Calculated properties

r2SCAN meta-GGA run on alpha-aluminium oxide, defect pair of chlorine on the oxygen site and interstitial hydrogen, charge +2, atom: Al with 5 O at 1.81 to 2.02 Å and 1 Cl at 2.13 Å, 2.1 Å from the defect finished: ground-state Bader charge of Al = 2.50 e, Al Bader charge variation ΔQ with respect to the perfect lattice = -0.01 e
r2SCAN on r2SCAN+rVV10 geometries run on clean AlN(10-10) slab, surface Al atom (bonded to 3 N, and to F of the adsorbate; 0.1 Å above the adsorbate-free surface's top heavy atom) beside reacted CF2 (split into CF (on Al and N) and F (on Al)), coverage 1.08 per nm² (remark: other products may be lower) finished: Bader charge on Al in the ground state = 2.44 e, Bader charge of Al with the core hole (hole charge included) = 2.77 e